{"compound": "Nb2TaHf2C5", "space_group": "C2/m, No. 12", "method": "WC", "remark": "doubtful: it includes the strain energy of another functional's geometry", "formation energy per atom [eV/atom]": -0.83}
{"compound": "MoWNb2S8", "space_group": "Pmm2, No. 25", "method": "r²SCAN+D3(BJ)", "formation energy per atom [eV/atom]": -1.14}